Computed values

neodymium tin telluride Nd2SnTe [No. 141]; HSE06 (remark: 4f levels left out); computed bandgap energy: 0.00 eV
Ni4Cu5 intermetallic [No. 164]; r2SCAN+rVV10; computed bandgap energy: 0.00 eV